formula & space group & system & functional & result \\
\hline
PbSn$_5$Te$_6$ & C2/m, #12 & - & r2SCAN & cell parameter a 7.840 angstrom; lattice parameter b 13.57 angstrom; c-axis length 7.841 angstrom; calculated density 6.612 g/cc; mean nearest-neighbour distance 3.176 angstrom; cell angle beta (conventional cell) 109.4 degrees \\
RaSnF6 & R-3 & at 12 GPa & r2SCAN & cell parameter a 7.103 angstrom; c-axis length 7.135 angstrom; calculated density 7.330 g/cc; mean nearest-neighbour distance 2.050 angstrom; minimum first-shell distance around Ra 2.708 angstrom; d$_{max}$ from Ra to its first coordination shell 2.820 angstrom \\